DFT results

compound  symmetry  case  theory  remark  result
La2PAs  R-3m  -  DFT-r2SCAN  doubtful: the gap is so narrow that the bands may be crossed or inverted  calculated VBM–CBM gap 0.06 eV
Pb2SnSSe2  Imm2  (010) surface, 12.0 Å film  DFT-PBEsol  -  ionization potential (IP) 4.25 eV
Pb4STe3  C2/m  (100) surface, 21.8 Å film  DFT (LDA)  -  surface energy γ 0.54 J/m²
HfTi2SnS8  C2/m  -  DFT-r2SCAN  -  a-axis length 12.44 Å; unit-cell edge length b 7.005 Å; c-axis lattice parameter 7.359 Å
ScPd2AgGa2  P-3m1  neutral Pd antisite on the Ag site, 36-atom cell, μ_i = μ_i(pure element)  DFT-r2SCAN  -  E_form -1.11 eV
InAlPSb  Cc  (010) face, 17.0 Å thick film  DFT-r2SCAN  -  calculated VBM–CBM gap 1.21 eV
TiRhP  P-62m  (10-10) face, 5.4 Å thick film  DFT-PBEsol  doubtful: the cell's symmetry or starting geometry may have kept it from a lower structure  vacuum work function 3.92 eV
SrCoAsO6  P312  neutral F interstitial, 27-atom cell  r2SCAN+rVV10  -  calculated energy of the lowest unoccupied state relative to the highest occupied state 0.276 eV
CaScB4  P6/mmm  (11-20) surface, 7.9 Å film  DFT-HSE06  -  vacuum work function 3.31 eV
MgAg3  C2/m  neutral Mg antisite on the Ag site (site 3 of 3), 32-site supercell, μ_Ag at the Ag-rich limit  DFT-HSE06  doubtful: it includes the strain energy of another functional's geometry  E_form 0.57 eV
delta-titanium dihydride  -  (111) face, 15.2 Å thick film  DFT-PBEsol  doubtful: the average over energy may be far from the value at the Fermi level itself, and can even change the other way  DOS within ~0.2 eV of E_F 0.672 states/eV per atom
RbK2I3  P-3m1  (11-20) surface, 12.6 Å film  WC  -  ionization potential (IP) 5.08 eV
AgCuNiSn  R-3m  neutral Sn vacancy (next to 6 Cu and 2 Ni), 32-atom cell  DFT-HSE06  -  DOS within ~0.4 eV of E_F 0.294 states/eV per atom
Si4C3Ge  Pmn21  -  PET-OMat-S (machine-learned potential)  -  formation energy 0.11 eV atom⁻¹
Ru3CuAl4  P4/mmm  -  DFT-PBEsol  -  compression modulus 195 GPa
Ir3Si  I4/mcm  (101) face, 10.9 Å thick film  DFT-PBEsol  -  DOS within ~0.2 eV of E_F 0.784 states/eV per atom
Ru2NiCu  P4/mmm  -  DFT-r2SCAN  -  a-axis length 2.561 Å; c-axis lattice parameter 7.543 Å
wolframite-type scandium niobate  -  (010) face, 5.7 Å thick film  DFT-HSE06  -  mean nearest-neighbour distance 1.880 Å; extent of the slab's atomic coordinates along the surface normal 4.462 Å; smallest interatomic separation 1.829 Å
D022 VPt3  I4/mmm  Cr substituting for V, 1 in 9  DFT-r2SCAN  -  a-axis length 3.866 Å; c-axis lattice parameter 7.886 Å; average of the 12 shortest interatomic distances from the doping site 2.767 Å; relative change in volume per atom 0.006 %
Fe3Al2Si  P63/mmc  (10-10) face, 8.3 Å thick film  r2SCAN+rVV10  -  total magnetic moment per atom 1.06 μ_B/atom
Ta2Ge  I4/mcm  (101) face, 4.0 Å thick film  DFT-PBEsol  -  vacuum work function 4.35 eV
Mg4Y3Cu2  C2/m  -  MS1  doubtful  DOS within ~0.2 eV of E_F 0.639 states/eV per atom
Fe2PdNi  I4/mmm  (100) face, 3.6 Å thick film  DFT-PBEsol  -  DOS within ~0.2 eV of E_F 0.976 states/eV per atom; spin polarization ratio near the Fermi energy -67.43 %; largest single-site spin moment (m_max) 2.998 Bohr magnetons
Sr2Ga3  Fdd2  -  DFT-r2SCAN  -  a-axis length 10.57 Å; unit-cell edge length b 15.66 Å; c-axis lattice parameter 6.337 Å; density 4.865 g/cm3; mean nearest-neighbour distance 2.901 Å; smallest interatomic separation 2.677 Å